DFT (r2SCAN) predicts that the point defect Ce_{Al} in rhombohedral lanthanum aluminium oxide [R-3c, no. 167] has a net atomic charge of Ce from Bader analysis, defect charge state +1 of 2.26 e and a net atomic charge of Ce from Bader analysis, defect charge state 0 of 1.99 e.